Simulation summary

| Compound | Symmetry | Functional | Remark | Result | measured |
|---|---|---|---|---|---|
| Ti(10-10) [P6_3/mmc]/AgGaTe2(110) [I-42d] Schottky contact | - | r2SCAN+rVV10 with HSE06 band edges | this method failed a lab check: a barrier's change between two metals on one substrate | electron barrier 0.362 eV; hole barrier 0.697 eV | - |
| junction between InxGa1−xAs (x = 0.5) and AlxGa1−xAs (x = 0.4375) on AlAs(001) | - | HSE06 + SOC | - | electron barrier from the first layer into the second 0.708 eV; hole barrier from the first layer into the second 0.417 eV; computed first layer's gap 0.767 eV; computed second layer's gap 1.89 eV | - |
| Nd(0001) [P6_3/mmc] grown on CaF2(111) [Fm-3m], coincidence cell 2 | - | r2SCAN+rVV10 | - | shortest distance across 2.43 Å; interface dipole 1.38 eV | - |
| MgF2(110) [P4_2/mnm] deposited on SnO2(101) [P4_2/mnm], coincidence cell 4 | - | r2SCAN+rVV10 with HSE06 band edges | - | valence offset (film less substrate) -2.63 eV; conduction offset (film less substrate) 4.15 eV | - |
| Tc(10-10) [P6_3/mmc] grown on BeO(10-10) [P6_3mc] | - | r2SCAN+rVV10 | this method failed a lab check: work of separation | work of separation 2.03 J/m² | - |
| P63/mmc Ti3AlC2(0001) on Fm-3m Li3Sb(111) | - | r2SCAN+rVV10 | this method failed a lab check: work of separation | work of separation 1.55 J/m² | - |
| MoTe2(001) [P2_1/m]/ZrO2(11-1) [P2_1/c] Schottky contact | - | r2SCAN+rVV10 with HSE06 band edges | this method failed a lab check: a barrier's change between two metals on one substrate | electron barrier 2.50 eV; hole barrier 2.70 eV | - |
| CaCdHf2O6 | R-3 | hybrid DFT (HSE06) | - | computed band gap 5.3 eV | - |
| L12 FeNi3 | Pm-3m | DFT (r2SCAN) | - | net magnetic moment 1.3 μB/atom | saturation moment per atom = 1.2 μB (Cu3Au type, 0 K, ordered state) |
| P-62m TaN(10-11) on P63mc GaN(11-20) | - | r2SCAN+rVV10 | this method failed a lab check: work of separation | work of separation 2.36 J/m² | - |
| HfSiS(001) [P4/nmm] grown on BeS(110) [F-43m], coincidence cell 2 | - | r2SCAN+rVV10 | - | shortest distance across 3.32 Å; interface dipole 0.00989 eV | - |
| WRe3CoIr3 | P-6m2 | DFT (r2SCAN) | - | net magnetic moment 0.0 μB/atom | - |
| SnO2(101) [P4_2/mnm] deposited on Ca2SnO4(010) [Pbam], coincidence cell 3 | - | r2SCAN+rVV10 with HSE06 band edges | - | valence offset (film less substrate) -0.187 eV; conduction offset (film less substrate) -1.81 eV | - |
| SrO(100) [Fm-3m] deposited on Cs2O(10-14) [R-3m], coincidence cell 3 | - | r2SCAN+rVV10 with HSE06 band edges | - | valence offset (film less substrate) -0.755 eV; conduction offset (film less substrate) 1.75 eV | - |
| SrTiO3(100) [Pm-3m] grown on CuScO2(11-20) [P6_3/mmc] | - | r2SCAN+rVV10 | - | work of separation 1.64 J/m²; shortest distance across 1.93 Å; interface dipole 0.829 eV | - |
| GaS(0001) [P6_3/mmc] deposited on SrMg2Bi2(0001) [P-3m1] | - | r2SCAN+rVV10 with HSE06 band edges | - | valence offset (film less substrate) -2.56 eV; conduction offset (film less substrate) -0.852 eV | - |
| Fe(100) [Im-3m]/SrO(100) [Fm-3m] Schottky contact, coincidence cell 2 | - | r2SCAN+rVV10 with HSE06 band edges | this method failed a lab check: a barrier's change between two metals on one substrate | electron barrier 1.31 eV; hole barrier 3.47 eV | - |
| P4/nmm NaMgAs(001) on F-43m GaAs(110) | - | r2SCAN+rVV10 with HSE06 band edges | - | valence offset (film less substrate) 0.976 eV; conduction offset (film less substrate) 1.43 eV | - |
| P42/mnm IrO2(110) on P42/mnm GeO2(100) | - | r2SCAN+rVV10 | - | shortest distance across 1.91 Å; interface dipole -0.757 eV | - |
| SnS(100) [Pnma] deposited on SnSe(100) [Pnma] | - | r2SCAN+rVV10 with HSE06 band edges | - | valence offset (film less substrate) -0.0423 eV; conduction offset (film less substrate) 0.204 eV | - |
| Ti14Sn2O3 | C2/m | DFT (r2SCAN) | - | volume 15 Å³/atom | - |
| amorphous BYO3/GaN gate stack | - | dielectric-dependent PBE0 | a learned potential made the glass | computed insulator gap 7.20 eV | - |
| Mo on top of CdSe(10-10) | - | r2SCAN with HSE06 band edges | this method failed a lab check: a barrier's change between two contacts on one III–V crystal; this method failed a lab check: a barrier's change between two nitrides or other such compounds on Si or Ge | electron barrier -0.426 eV; hole barrier 1.84 eV | - |
| NbC(100) [Fm-3m]/KCl(100) [Fm-3m] Schottky contact, coincidence cell 2 | - | r2SCAN+rVV10 with HSE06 band edges | this method failed a lab check: a barrier's change between two metals on one substrate | electron barrier 2.26 eV; hole barrier 4.33 eV | - |